When holes in enargite-type Cu3PSe4 is calculated with r2SCAN with spin–orbit coupling (remark: The undoped crystal's own electrons and holes change the coefficient by 10 μV/K or more up to 10¹⁹ per cm³ at 600 K and up to 10²⁰ at 900 K, and the second set's often at heavier doping and lower temperature too. Those values, of which some even have their sign reversed, hang on the gap, and on giving electrons and holes the same relaxation time. r2SCAN usually makes a gap too narrow. HSE06 gives these bands a gap of 1.02 eV), the maximum S²σ/τ at 300 K is 7.0 ×10¹⁰ W/(m K² s), the maximum S²σ/τ at 600 K is 23 ×10¹⁰ W/(m K² s) and the maximum S²σ/τ at 900 K is 41 ×10¹⁰ W/(m K² s). We ran DFT (r2SCAN) on rock-salt ScP and found that its λ is 0.11, its partial λ of the lowest three phonon branches relative to λ_tot is 18 %, its superconducting T_c is 0.00 K, its anisotropic superconducting transition temperature is 0.00 K, its phonon-enhanced Sommerfeld coefficient is 0.53 mJ/(K² mol of formula units) and its D(E_F) including both spins is 0.10 per eV per atom. We ran DFT (r2SCAN) on Mg2RuO4 (#91) and found that its energy above the convex hull is 35 meV per atom, its cohesive energy is 5.19 eV per atom and its crystal density is 4.69 g cm⁻³. We ran r2SCAN+U on Mg2NiTa2O8 (C2/c) (at 600 K) and found that its κ_lat (a axis) is 2.7 W/(m K), its κ_ph ∥ b is 2.9 W/(m K) and its lattice thermal conductivity along [001] is 3.5 W/(m K). We ran DFT (r2SCAN) on rhombohedral MoB2 and found that its temperature derivative of thermal pressure in the a direction at 300 K is 3.9 MPa/K, its thermal pressure slope ∂P_th/∂T along b at 300 K is 3.9 MPa/K and its thermal pressure coefficient along the c axis at 300 K is 5.5 MPa/K. We ran DFT (r2SCAN) on IrSiS (#14) and found that its atomisation energy per atom including spin-orbit effects is 5.36 eV per atom. We ran DFT (r2SCAN) on Cs2SrV4O12 (P4/mmm) and found that its energy above the convex hull is 0.0 meV per atom, its cohesive energy is 5.64 eV per atom and its crystal density is 3.53 g cm⁻³. We ran DFT (r2SCAN) on NaSr3SbO6 (#167) and found that its averaged Na self-IFC is 79 N/m, its averaged Sr self-IFC is 122 N/m, its averaged Sb self-IFC is 591 N/m and its averaged O self-IFC is 163 N/m. We ran DFT (r2SCAN) on Ca2OTe (#129) and found that its vib. free energy (50 K) is 38 meV per atom, its vib. free energy (100 K) is 34 meV per atom, its vib. free energy (200 K) is 17 meV per atom, its vib. free energy (298 K) is -10 meV per atom, its vib. free energy (600 K) is -135 meV per atom and its vib. free energy (1000 K) is -360 meV per atom. When holes in C12H2AgBr2N4 (#2) is calculated with r2SCAN with spin–orbit coupling (remark: The undoped crystal's own electrons and holes change the coefficient by 10 μV/K or more up to 10¹⁸ per cm³ at 300 K, up to 10²⁰ at 600 K and up to 10²⁰ at 900 K, and the second set's often at heavier doping and lower temperature too. Those values hang on the gap, and on giving electrons and holes the same relaxation time. r2SCAN usually makes a gap too narrow. HSE06 gives these bands a gap of 0.55 eV), the Seebeck coefficient at 600 K and a carrier concentration of 1e+18 cm⁻³ is 66 μV K⁻¹, the Seebeck coefficient at 600 K and a carrier concentration of 1e+19 cm⁻³ is 129 μV K⁻¹, the Seebeck coefficient at 600 K and a carrier concentration of 1e+20 cm⁻³ is 267 μV K⁻¹ and the Seebeck coefficient at 600 K and a carrier concentration of 1e+21 cm⁻³ is 88 μV K⁻¹. When holes in delafossite PrCuO2 is calculated with r2SCAN with spin–orbit coupling, the Seebeck coefficient at 600 K and a carrier concentration of 1e+18 cm⁻³ is 854 μV K⁻¹, the Seebeck coefficient at 600 K and a carrier concentration of 1e+19 cm⁻³ is 656 μV K⁻¹, the Seebeck coefficient at 600 K and a carrier concentration of 1e+20 cm⁻³ is 459 μV K⁻¹ and the Seebeck coefficient at 600 K and a carrier concentration of 1e+21 cm⁻³ is 275 μV K⁻¹. When SrHf(PO4)2 (#12) is calculated with DFT (r2SCAN), the ⟨ε_∞⟩ is 2.83.